Computed values

| compound | symmetry | system | theory | result |
|---|---|---|---|---|
| Hf2CSb | P63/mmc | neutral C vacancy, 32-atom cell | DFT-PBEsol | DOS near EF (about ±0.4 eV) 0.475 states/eV per atom |
| hexagonal Mo3BaSe3 | P6_3/m | - | optPBE-vdW | mean atomic volume 23.0 Å3/atom |
| Ba2Mg3Pt2 | C2/m | - | DFT-PBEsol | formation enthalpy -0.58 eV atom⁻¹ |
| trigonal RuMn2C6N6 | P-31m | neutral manganese-site vacancy (V_{Mn}), pure-element reservoirs, 30-atom supercell | DFT-r2SCAN | E_f 3.87 eV |
| orthorhombic In4IrSr | Pmma | zinc replacing indium (Zn_{In}) (next to 2 Ir), 1/16 substitution | DFT-r2SCAN | a 8.631 Å; b 4.323 Å; unit-cell edge length c 7.696 Å; ⟨dNN⟩ (dopant site, 2-fold coordination) 2.520 Å; volumetric strain based on volume per atom -1.477 % |
| rhombohedral MoTi3C4 | R-3m | neutral titanium on the molybdenum site (Ti_{Mo}), pure-element reservoirs, 32-atom supercell | MACE-MPA-0 (machine-learned potential) | E_f -2.09 eV |
| monoclinic SnTiHf2S8 | C2/m | - | r2SCAN+D3(BJ) | a 13.22 Å; b 3.585 Å; unit-cell edge length c 12.46 Å; theoretical density 4.932 g cm⁻³; average nearest-neighbour interatomic distance 2.487 Å; interaxial angle β in the conventional cell 117.2 ° |
| full-Heusler InCu2Mn | - | - | DFT (LDA) | DOS near EF (about ±0.4 eV) 0.398 states/eV per atom; spin polarization ratio near the Fermi energy -21.14 %; largest local magnetic moment (spin contribution) 3.459 μ_B |